Computed values

LuSi3O (P-3m1) was studied in r2SCAN+rVV10, where its magnetic moment equals 0.0 Bohr magnetons per atom.